Computed values

formula; space group; case; theory; remark; result; experiment
B4CO4; I-4; -; GW (G₀W₀@r2SCAN); -; computed band gap 7.7 eV; -
InGa3P3As; R3m; point defect Si_As, 1 out of 4; mBEEF; doubtful: the moment doesn't fit the electron count, so bands are partly filled on this k-mesh; "net spin moment of the cell 0.558 μB; largest spin moment on one atom 0.090 μB"; -
trilithium niobate(100); I4/mmm; 8.2-Å-thick slab; r2SCAN+D3(BJ); -; computed smallest direct gap 3.435 eV; -
Ba2IrPt3Ge4; P-4m2; neutral Pt interstitial, 30-atom cell; optB88-vdW; -; density of states within about 0.4 eV of the Fermi level 0.486 states/eV per atom; -
FeC6Sn2N6; P-3; sheet, 1 layer; HSE06+D3; -; computed band gap 5.1 eV; -
HfZrS3Se; C2/m; -; r2SCAN+rVV10; doubtful; mean electron effective mass 0.59 m_e; -
TaRh(101); P4/mmm; 13.7-Å-thick slab; HSE; -; work function 4.5 eV; -
Zn2PAt; I-42d; -; HSE; -; computed smallest direct gap 2.091 eV; -
BiGaO3; Pmc21; (010) surface, 17.6 Å film; r²SCAN; -; electron affinity 3.7 eV; -
Ti2AlC MAX phase; -; point defect Ca_Ti, 1 out of 16; vdW-DF-cx; doubtful: it includes the strain energy of another functional's geometry; substitution energy 3.3 eV; -
MgTiIrAl; F-43m; -; HSE; -; lattice constant a 6.196 Å; -
CsZnAs(010); C2/m; 4.2-Å-thick slab; HSE12s; -; ionization energy 3.4 eV; -
AuAl; Pnma; -; N12; -; density of states within about 0.4 eV of the Fermi level 0.242 states/eV per atom; -
NbNi2; Cmcm; -; GGA-PBEsol; -; bulk modulus 217 GPa; -
Sc5Ru4Ga(110); P4/mmm; 9.1-Å-thick slab; DFT-LDA; -; density of states within about 0.2 eV of the Fermi level 0.817 states/eV per atom; -
Ru2Co3; -; (100) film, about 11 Å thick ({211} on the underlying cubic axes), with Fe for the outermost Ru; HISS; -; "density of states within about 0.2 eV of the Fermi level 0.309 states/eV per atom; spin polarisation near the Fermi level -12.36 %; largest spin moment on one atom 3.323 μB"; -
TiPdTe4; P-3m1; point defect Pb_Ti, 1 out of 4; vdW-DF2; -; density of states within about 0.4 eV of the Fermi level 0.466 states/eV per atom; -
TiRhCuSn; F-43m; neutral Ti-on-Cu antisite, 32-atom cell; vdW-DF2; doubtful: the moment doesn't fit the electron count, so bands are partly filled on this k-mesh; "net spin moment of the cell 1.912 μB; largest spin moment on one atom 0.918 μB"; -
SrCa2Cr3Ni3P6; F222; -; MACE-MPA-0 (machine-learned potential); -; formation energy -0.8 eV/atom; -
HgAl2Te2Se2; P1; -; vdW-DF3-opt1; doubtful: it includes the strain energy of another functional's geometry; formation energy -0.5 eV/atom; -
Sc2RuCo(110); P4/mmm; 4.4-Å-thick slab; HISS; -; computed band gap 0.0 eV; -
D022 NbPd3; I4/mmm; In substituting for Nb, 1 in 9; r2SCAN+SOC; doubtful: it includes the strain energy of another functional's geometry; substitution energy -0.2 eV; -
rhombohedral cadmium metastannate; -; point defect Zr_Sn, with 12.5% zirconium; M06-SX; -; "computed widest gap near the Fermi level 3.458 eV; computed gap between filled and empty levels 3.458 eV"; undoped CdSnO3 (ilmenite, R-3): band gap 3.07 eV
Mo6PtGa; Pm-3; neutral point defect V_Ga, cell size N_atoms = 32; AM05; -; density of states within about 0.4 eV of the Fermi level 0.819 states/eV per atom; -